First-principles data

* ZrHf₃N₃(100) (I4̄3m): r2SCAN work function 2.84 eV
* PdLi₂O₃ (C2/m): r2SCAN G-modulus 66 GPa, Young's modulus E 168 GPa
* Bi₃Pt₂ (P6₃/mmc): r2SCAN bulk elastic modulus 103 GPa
* CuHfGe(112) (I4/mmm): r2SCAN work function 4.56 eV
* InSi₆Te₈(0001) (R3̄): r2SCAN+rVV10 work function 4.60 eV
* InY₃O₆ (R3̄): derived from a search for surface states (r2SCAN) semi-local surface gap normalised to the bulk value, Eg,surf/Eg,bulk 64 %
* α-ThSi2-type LaSi₂: PBEsol volume per atom 21.0 Å³/atom
* InPd₂La(112̄0) (P6₃/mmc): r2SCAN work function 3.47 eV
* LiKS (P4/nmm): r2SCAN+rVV10 formation energy -1.44 eV per atom
* MnGe2O6 (P42/mnm): r2SCAN+U formation energy -1.89 eV per atom
* RhNbSi(210) (Pnma): r2SCAN+rVV10 work function 4.71 eV
* Ni₉Mg₅P₇ (P6̄): r2SCAN (remark: −2.07 eV on another face) fluorine adsorption energy calculated with the r²SCAN functional -2.348 eV